When GaSBr (space group Amm2) is calculated with SCAN+rVV10, the hole eff. mass (directional harmonic avg.) is 0.852 m₀. When C8H10N2 (space group P21/c) (at 6 GPa) is calculated with r²SCAN+D3(BJ), the hole eff. mass (directional harmonic avg.) is 1.247 m₀. We ran DFT-PBEsol on monoclinic Mg3Cd2HgTe6 (space group Cm) (+3% uniaxial strain along [100]) and found that its hole eff. mass (directional harmonic avg.) is 0.297 m₀, its E(ε) − E(0) is 3.273 meV/atom and its uniaxial stress (tension positive) is 1.071 GPa. We ran DFT (LDA) on tetragonal KBaAgHfS4 (space group P-42c) and found that its hole eff. mass (directional harmonic avg.) is 1.412 m₀. We ran rSCAN on monoclinic Mg4HgPbSe4Te2 (space group Cm) (-3% biaxial strain in the (010) plane) and found that its hole eff. mass (directional harmonic avg.) is 1.249 m₀. We ran r²SCAN+D3(BJ) on orthorhombic Lu2SeO5 (space group Aem2) and found that its hole eff. mass (directional harmonic avg.) is 1.936 m₀. When monoclinic strontium orthovanadate (space group C2) (+1.6% biaxial strain in the (001) plane, other dimensions held) is calculated with DFT-PBEsol (remark: doubtful), the hole eff. mass (directional harmonic avg.) is 2.912 m₀. We ran WC on monoclinic CaMg5Se6 (space group C2/m) (+1.6% biaxial strain in the (100) plane) and found that its hole eff. mass (directional harmonic avg.) is 0.356 m₀, its E(ε) − E(0) is 4.243 meV/atom and its mean in-plane normal stress in the tension-positive convention is 1.924 GPa.